DFT results

| Compound | Space group | Functional | Remark | Hole conductivity effective mass (directional harmonic mean) [mₑ] |
|---|---|---|---|---|
| TiInNaF6 | P312 | DFT-LDA | - | 1.370 |
| ZnCd5Se2Te4 | P3m1 | DFT (r2SCAN) | - | 0.256 |
| VIn3O4Cl4 | Fmm2 | rVV10 | doubtful: the gap is so narrow that the bands may be inverted | 2.818 |
| K2PdSe2 | Cmc21 | DFT (PBEsol) | doubtful | 1.503 |